Task: estimate the r²SCAN+rVV10 result for antipolar orthorhombic (Pbca) Hf$_{0.5}$Zr$_{0.5}$O$_{2}$ doped with 3.12 cat.% Sr, charge-compensated by oxygen vacancies on 1.56% of the O sites (clamped to the polar phase's (001) plane at +3% biaxial strain, in its own lowest orientation, one quasi-random Zr16Hf15SrO63 cell).
Answer: effective CN of Sr 6.3, mean bond length around Sr 2.496 angstrom, effective CN of Hf 6.6, mean bond length around Hf 2.145 angstrom, effective CN of Zr 6.6 and mean bond length around Zr 2.164 angstrom

Task: estimate the r2SCAN result for niobium in place of an tantalum atom in amorphous Ta$_{39}$Al$_{14}$N$_{47}$ (mean over sites) (remark: not checked against measurements; a learned potential made the glass; sites were chosen for an easy hop of the host's atom).
Answer: binding energy to a neighboring Ta vacancy (positive = attractive) -0.14 eV, E$_{m}$ into a neighbouring V_Ta 1.39 eV and activation energy of the vacancy hop relative to that of Ta itself (difference in barriers minus vacancy binding) 0.06 eV

Task: estimate the r²SCAN on HSE06 geometries result for N$_\text{O}$–Y$_\text{Al}$ in corundum (Al$_{2}$O$_{3}$) (charge 0, spin 1/2, about C1 symmetry, nucleus: N with 3 Al at 1.88 to 1.99 Å and 1 Y at 2.31 Å, part of the defect and with the most spin) (remark: in a test radical the isotropic part was over 25% off the all-electron value).
Answer: isotropic hyperfine parameter A$_{iso}$ of ¹⁴N 45.6 MHz and dipolar hyperfine coupling T of ¹⁴N (A∥ = A$_{iso}$ + 2T) 38.6 MHz

Q: What does optB86b-vdW on r²SCAN geometries give for Ir solute in cubic CoSi$_{2}$ [Fm$\bar{3}$m] (rich limits set by the pure elements or spontaneous vacancies, ignoring other compounds) (remark: not checked against measurements)?
A: The equilibrium interstitial diffusion activation energy Q in the Co-rich limit, measured from its lowest-energy site is 2.84 eV and the equilibrium interstitial diffusion activation energy Q in the Si-rich limit, measured from its lowest-energy site is 3.47 eV.

Q: What does RPBE//rev-vdW-DF2 give for the elementary step *N$_{2}$H$_{4}$ → 2 *NH$_{2}$ on Mo(321) in the presence of 12.6 preadsorbed NH species per nm² (1.11 nm² cell) (remark: the barrier may be too high, as the path starts above the reactants' lowest state; any barrier to entering the layer is left out)?
A: The transition-state energy relative to the gas-phase reactant is 0.32 eV.

Q: What does DD-r²SCAN give for Cr$_\text{Zn}$ in zincblende ZnS [F$\bar{4}$3m] (net spin 4 μB at charge 0 and 5 μB at charge -1) (remark: such values missed their lab check)?
A: The Franck–Condon shift d$_{FC}$ in charge state 0, from the geometry of charge state -1 is 0.27 eV, the HR factor, q = 0, starting at the q = -1 geometry is 12, the effective phonon energy ħΩ in charge state 0, along the 0/-1 configuration coordinate is 19 meV, the Franck–Condon shift d$_{FC}$ in charge state -1, from the geometry of charge state 0 is 0.29 eV, the HR factor, q = -1, starting at the q = 0 geometry is 13 and the effective phonon energy ħΩ in charge state -1, along the 0/-1 configuration coordinate is 19 meV.

Task: estimate the r²SCAN+rVV10 result for FE Hf$_{0.5}$Zr$_{0.5}$O$_{2}$(111) (Pca2_1) between (111)-oriented iridium plates with no voltage across them (6 cation planes thick, ordered alloy, fcc Ir strained to fit the film, abrupt single-domain model, polarization counted from cubic fluorite, with 1/2 N added for each outermost cation at its top interface, polarized away from the top interface, at the interface that the polarization points toward) (remark: not checked against measurements).
Answer: distance along the interface normal from the film's last cations to the 1st electrode layer 2.80 angstrom, buckling of the first electrode layer 0.19 angstrom, net charge of the nearer electrode half by Bader partitioning, normalised to interface area -1.08 e/nm², average net Bader charge of the outermost O in the film -1.24 e and max. height of film O above the film's terminating cation layer 0.80 angstrom

Task: estimate the HSE06 on r²SCAN geometries result for hexagonal ZnO (P63mc) in which Ge substitutes for 2.08% of the Zn (dopant concentration 8.8×10²⁰ cm⁻³) (periodic array of neutral dopants, at the undoped r2SCAN lattice, site symmetry 3m, no spin-orbit coupling) (remark: this method missed its lab check).
Answer: electron optical effective mass 0.479 m0 and plasma energy E$_{p}$ without background dielectric screening 2.25 eV

Q: What does HSE06 on r²SCAN geometries give for C interstitial at the c-type screw TD in hexagonal AlN [P6$_{3}$mc] (Burgers vector [0001], line along [0001], lowest core structure found, one defect per 10.0 Å of line) (remark: not checked against measurements)?
A: The charge transition level ε(+1/0) in the bulk, relative to the VBM is 2.80 eV, the charge transition level ε(0/-1) in the bulk, relative to the VBM is 3.63 eV and the charge transition level ε(-1/-2) in the bulk, relative to the VBM is 4.20 eV.

Q: What does r2SCAN give for S$_\text{Si}$–N$_\text{i}$ in Si (charge 0, Cs symmetry, local vibrational mode: the 2nd highest of 3) (remark: may depend on the cell's size and k-points)?
A: The fraction of the mode's kinetic energy localized on the defect's N atom is 0.59, the mode KE fraction on one Si (1.74 Å from defect N) is 0.31, the mode KE fraction on one Si (1.71 Å from defect N) is 0.06, the mode KE fraction on one Si (1.77 Å from defect N) is 0.02 and the vibration angle of the defect's N atom from a ⟨111⟩ direction is 26 deg.

Task: estimate the ωB97M-V/SMD//B3LYP-D4 result for the aqueous cleavage of the Mo-O bond of MoO2(OH)-OMoO2OH (a cluster model of MoO3) by acid hydrolysis with H3O⁺ (1 further explicit water, etchant at 1 mol/L, hydrolysis) (remark: this method missed its lab check; rough, as its top isn't a saddle; the metal has fewer neighbors than in many solids, so may react far more easily than its film; the metal may hold too few waters; with so few waters the barrier may be far off; ωB97M-V's barriers on metals are below measured ones; forms with a further bridge, which can be much lower, were left out).
Answer: ΔE‡_elec(gas) contribution to ΔG‡ (25 °C) -34.3 kJ mol⁻¹, implicit-solvent correction to the activation free energy at 25 °C 23.7 kJ mol⁻¹, zero-point component ΔE$_{ZPE}$ of the Gibbs activation energy at 25 °C 15.3 kJ mol⁻¹, thermal enthalpy contribution to the Gibbs free energy of activation at 25 °C -2.6 kJ mol⁻¹ and entropic contribution (−TΔS‡) to the Gibbs free energy of activation at 25 °C 51.9 kJ mol⁻¹

Task: estimate the PBEsol on r²SCAN geometries result for vacancy-mediated niobium diffusion in orthorhombic Mo$_{2}$C [Pbcn] (on Mo's site, paired with a vacancy of Mo, axes a < c < b) (remark: not checked against measurements).
Answer: solute–vacancy binding energy (positive = attractive) 0.02 eV

Task: estimate the r²SCAN+rVV10//rev-vdW-DF2 result for Ir(acac)3 on Ir(211) with 2.2 preadsorbed B atoms per nm² (1.82 nm² cell, acac: acetylacetonate) (remark: the same calculation in rev-vdW-DF2 missed its lab check on clean surfaces).
Answer: adsorption energy E$_{ads}$ (negative = bound) -3.72 eV and ΔE$_{ads}$ relative to the clean surface (positive = weaker adsorption) 0.27 eV

Task: estimate the r2SCAN result for an In atom (bonded to 6 O; 3.29 Å from the defect) at interstitial H (charge -1; as H on metal; nearest metals In at 1.9 Å, In at 2.0 Å, In at 2.8 Å, Zn at 3.0 Å and In at 3.2 Å) in amorphous In-Zn oxide (In:Zn = 5:1) (remark: such values missed their lab check, which had only other elements; a learned potential made the glass; usually not the lowest form at this charge; includes a lasting rearrangement of the glass).
Answer: ¹¹⁵In C_Q -134 MHz and EFG asymmetry parameter η 0.86

Q: What does r²SCAN+rVV10 give for the band of the antisymmetric In-O stretch of OH bonded to In (one mode per cell) at the reacting site before the step In-O-H* + HfCl4 → In-O-HfCl3* + HCl (earlier: InMe3 binds at O-H and loses Me as CH4, then H2O replaces the grafted group's Me with OH, releasing CH4 (twice)) on α-cristobalite SiO$_{2}$(101) surface with 4.9 single silanol groups per nm² (1.6 nm² cell)?
A: The d$_{avg}$ of the bonds involved in the stretching mode is 2.010 angstrom and the longitudinal Cartesian force constant between the bonded atoms is 15.0 eV/Å².

Task: estimate the B2GP-PLYP-D3(BJ)//ωB97X-D3(BJ) result for the gas-phase dissociative electron attachment e⁻ + AsMe2(OSiMe3) → AsMe(OSiMe3) + CH3⁻ (remark: not checked against measurements).
Answer: thermodynamic threshold (T = 0 K) 2.70 eV

Q: What does CCSD(T)//ωB97X-D3(BJ) give for the gas-phase dissociative ionization e⁻ + Ni(NMe2)2 → Ni(NMe2)⁺ + NMe2 + 2 e⁻ (remark: not checked against measurements; a ground state's spin is unsure)?
A: The thermodynamic threshold (T = 0 K) is 9.85 eV.

Q: What does r2SCAN give for an O atom (bonded to 2 Ga and 1 Zn; 3.78 Å from the defect) at interstitial H (charge -1; as H on metal; nearest metals Ga at 1.5 Å, Ga at 3.3 Å, Zn at 3.3 Å, Ga at 3.3 Å and Ga at 3.4 Å) in gallium zinc oxide (amorphous, 2 Ga per 1 Zn) (remark: such values missed their lab check; a learned potential made the glass; usually not the lowest form at this charge; includes a lasting rearrangement of the glass)?
A: The ¹⁷O NMR quadrupolar coupling parameter C_Q is 4.56 MHz and the EFG asymmetry parameter η is 0.70.

Q: What does RPBE//rev-vdW-DF2 give for the decomposition of surface-bound NbBr$_{5}$ to surface-bound NbBr$_{4}$ and Br on Si-terminated NbSi$_{2}$(10$\bar{1}$2) bearing an Br precoverage of 6.5 per nm² (1.53 nm² cell) (remark: the surface itself rearranges; the barrier may be far too high, as the top wasn't joined to the reactant; no saddle, as the path falls straight to the products; the reactant is unbound in this method, so this means little)?
A: The ΔE$_{max}$ of the proposed path vs. adsorbed reactant is 0.71 eV.

Q: What does r²SCAN+rVV10 give for a surface Zn atom (bonded to 4 O; 1.2 Å below the adsorbate-free surface's top heavy atom; one of 3 alike) beside the adsorbed product of the step O-H* + InMe2(dmp) → O-InMe(dmp)* + CH4 (dmp = 3-dimethylaminopropyl) on (0001) face of wurtzite-structure ZnO after hydroxylation, carrying 5.6 OH bridges per nm² (coverage 0.92 per nm²) (remark: the slab has an unscreened polarization field; the product may have lower forms)?
A: The smallest bond length d(Zn–O) is 1.95 angstrom and the longest Zn-O bond distance is 2.07 angstrom.

Task: estimate the r2SCAN result for Al$_\text{La}$–N$_\text{O}$ in A-type La$_{2}$O$_{3}$ (charge -1, at a 4-fold site of O, C1 but nearly Cs symmetry, atom: the defect's Al, with 3 O, 1 N and 1 La as neighbours).
Answer: single-atom spring constant k$_{max}$ along the stiffest direction with all other atoms clamped 23.8 eV/Å², on-site IFC (intermediate axis, other atoms fixed) 22.0 eV/Å² and self-force constant along the softest principal axis with the rest of the lattice frozen 18.0 eV/Å²

Q: What does r2SCAN give for an In atom (bonded to 5 O; 2.36 Å from the defect) at an O vacancy holding two H (charge +2; as one H on metal and a hydroxyl; the missing O was bonded to 3 In and 1 Zn; nearest metals In at 2.1 Å, In at 2.2 Å, Zn at 2.7 Å, In at 2.7 Å and Zn at 2.9 Å) in a-InGaZnO (In:Ga:Zn = 3:1:1) (remark: not checked against measurements; a learned potential made the glass; without the cell's charged background, about 0.2 eV higher per unit of positive charge; with the core hole its sign may differ)?
A: The initial-state ΔBE(In 1s) vs. the In mean in the defect-free film is 0.48 eV and the In 1s binding energy shift in the initial-state approximation, relative to the same atom without the defect is 0.63 eV.

Task: estimate the ωB97X-D3(BJ) result for the reactant complex of the gas-phase oxidative addition MoCp2 + GeH4 → MoH(GeH3)Cp2 (triplet).
Answer: entropy with respect to the infinitely separated reactants (298 K, 1 bar) -93.7 J/(mol K), Σq_Hirshfeld (atoms of reactant 1) 0.00 e and excess of spin-up over spin-down electrons on the first reactant's atoms 1.98

Q: What does r²SCAN+rVV10 give for a Cl atom (bonded to S; accepting an H bond from O; one of 2 alike) of intact adsorbed SOCl2 on a-HfO$_{2}$ with OH coverage of 6.7 nm⁻² (coverage 0.84 per nm²) (remark: one small patch, and a learned potential made the glass; at best metastable, as a reacted form is lower)?
A: The internuclear distance of the chlorine-sulfur bond is 2.16 angstrom, the accepted H-bond length (H···acceptor, O donor) is 2.39 angstrom and the height z (z = 0 at the top heavy atom of the adsorbate-free surface) is 0.9 angstrom.

Task: estimate the HSE06 ΔSCF on r²SCAN geometries result for an In atom (with a share of the trapped electrons; neighbours O at 2.16, 2.19, 2.26, 2.29 and 2.35 Å; nearest metal In at 2.75 Å; 2.08 Å from the defect) at an O vacancy (charge 0; the missing O was bonded to 4 In; nearest metals In at 1.8 Å, In at 2.1 Å, In at 2.3 Å, In at 2.7 Å and Ga at 3.7 Å) in amorphous In-Ga oxide (In:Ga = 2:1) (remark: not checked against measurements; a learned potential made the glass).
Answer: E$_{B}$(In 3d) − ⟨E$_{B}$(In 3d, defect-free film)⟩ -0.43 eV

Task: estimate the r²SCAN+rVV10//rev-vdW-DF2 result for adsorbed Al(CH$_{2}$CHCH$_{2}$)(C$_{2}$H$_{5}$) on Al-terminated Ni$_{2}$Al$_{3}$(10$\bar{1}$1) (remark: the same calculation in rev-vdW-DF2 missed its lab check).
Answer: formation energy relative to Al(s), CH$_{4}$(g) and H$_{2}$(g) 3.19 eV

Q: What does r2SCAN give for an O atom (bonded to 4 In; 2.73 Å from the defect) at an O vacancy holding one H (charge -1; as H on metal; the missing O was bonded to 2 In and 2 Zn; nearest metals Zn at 1.9 Å, In at 2.1 Å, Zn at 2.4 Å, In at 2.5 Å and Zn at 2.9 Å) in amorphous In-Zn oxide (In:Zn = 1:2) (remark: not checked against measurements; a learned potential made the glass; it may ionize in a larger cell; metals trap two of the electrons, and in HSE06 such forms are almost never as stable as charge +1; includes a lasting rearrangement of the glass; without the cell's charged background, about 0.2 eV higher per unit of positive charge; with the core hole its sign may differ)?
A: The initial-state ΔBE(O 1s) vs. the O mean in the defect-free film is 0.10 eV and the O 1s binding energy shift in the initial-state approximation, relative to the same atom without the defect is 0.19 eV.

Q: What does r²SCAN+rVV10 give for the reaction CH3* + H* → CH4(g) (recombinative desorption) at two neighbouring top atoms (In-CH3 and In-H) on otherwise H-terminated InN(0001) (H on three top atoms in four, 1.30 nm² cell) (remark: this method missed its lab check on barriers; its electronic state is in doubt)?
A: The backward barrier from the adsorbed products is 1.61 eV.

Q: What does PBEsol on HSE06 geometries give for Hg on Si's site in 4H-SiC [P63mc] (4H polytype, charge +1, spin 3/2, on the hexagonal site of Si, about C3v symmetry, nucleus: Si with 4 C at 1.86 to 1.89 Å, 1.86 Å from the atom with the most spin, mean of 6 alike)?
A: The ∫(ρ↑ − ρ↓) dV over the atom's Voronoi cell is 0.016 electrons.

Task: estimate the r2SCAN result for Hf on Zr's site next to N on O's site in monoclinic ZrO2 [P21/c] (charge -1, on the O site with 4 Zr at 2.15 to 2.27 Å).
Answer: Bader charge on a single Zr atom at 4.7 Å from the defect centre 2.65 e

Task: estimate the PBE0-D3(BJ)//ωB97X-D3(BJ) result for the gas-phase oxidative addition Ir(EtCp)(CO) + NH3 → IrH(EtCp)(NH2)(CO) (remark: the same calculation in ωB97M-V missed its lab check on transition metals' reaction enthalpies; strong spin-orbit coupling is left out).
Answer: ΔH$_{r}$(T = 298 K) -139.9 kJ mol⁻¹

Q: What does DD-PBE0 give for one extra water molecule, undissociated or as two hydroxyl groups, in amorphous In-Zn oxide with In:Zn = 1:3 (at a site beside a void where it rests at charge 0 as two hydroxyls, with O bonded to Zn at 2.00 Å, In at 2.14 Å, Zn at 2.15 Å, and O bonded to Zn at 1.94 Å, Zn at 2.02 Å, Zn at 2.10 Å, Fermi level at the conduction band minimum, against water vapour) (remark: a learned potential made the glass; not checked against measurements, and a related check on crystals missed; without dispersion; one site in one model)?
A: The defect formation energy, q = 0 is -1.20 eV.